Computed values

Q: What does DFT-r2SCAN give for Ti₄YN₆ [No. 63]?
A: The mean imaginary part of the interband dielectric function from 800 to 2500 nm is 8.6.

Q: What does DFT-r2SCAN give for Rh₅MgSc₂Si₂ [No. 127]?
A: The CIELAB lightness L* is 77, the redness (a*) is 3, the CIE b* is 11 and the C* is 11.

Task: estimate the DFT-r2SCAN result for SnRh₂Y₅ [No. 140].
Answer: formation energy from the elements -0.7 eV per atom

Q: What does DFT-r2SCAN give for SnMgBi₂O₆ [No. 14]?
A: The Pugh's ratio B/G is 2.11, the longitudinal sound velocity vL is 5.28 km/s, the shear wave velocity is 2.84 km/s, the average elastic wave velocity vm is 3.17 km/s, the Debye temperature θD is 404 K and the lower limit of lattice thermal conductivity is 1.1 W/(m K).

Task: estimate the DFT-r2SCAN result for YPd2Sn2 [I4/mmm].
Answer: electron occupation of the 5p subshell per tin atom 2.9 and normalized first moment of the occupied Sn 5p projected density of states about EF -3.14 eV

Task: estimate the DFT-r2SCAN result for TaBaH₇ [No. 4].
Answer: incompressibility K 28.8 GPa

Q: What does r²SCAN+rVV10 give for AcAsSe [No. 129]?
A: The distance between nearest arsenic atoms is 2.96 Å and the first-neighbor distance r(Ac–Se) is 3.09 Å.

Q: What does DFT-r2SCAN give for PdIrRh [No. 164]?
A: The absorption cross section per particle volume (C_abs/V) for a small sphere immersed in water, 400 to 700 nm is 7.7 μm²/μm³ and the absorption cross section per particle volume (C_abs/V) for a small sphere immersed in water, 700 to 1350 nm is 1.5 μm²/μm³.

Q: What does r²SCAN+rVV10 shifted to the HSE06 gap give for TaHS₂ [No. 160]?
A: The refractive index for 589 nm light polarised normal to the c axis is 3.35 and the index of refraction along c at a wavelength of 589 nm is 2.91.

Q: What does r²SCAN+rVV10 give for Sr6AgN [C2/m] (remark: metallic, and in good metals electrons carry most of the heat)?
A: The Pugh's ratio B/G is 1.85, the longitudinal sound velocity vL is 3.06 km/s, the shear wave velocity is 1.72 km/s, the average elastic wave velocity vm is 1.91 km/s, the Debye temperature θD is 167 K and the lower limit of lattice thermal conductivity is 0.31 W/(m K).

Q: What does DFT-HSE06 give for ThSr₄N₄ [No. 12]?
A: The calculated direct band gap is 0.56 eV, the calculated band gap with SOC is 0.23 eV and the calculated direct band gap with SOC is 0.50 eV.

Q: What does DFT-r2SCAN give for AuAg₂La₃ [No. 65]?
A: The interband imaginary permittivity ε″ at 3 eV is 6.1 and the interband imaginary permittivity ε″ at 5 eV is 6.6.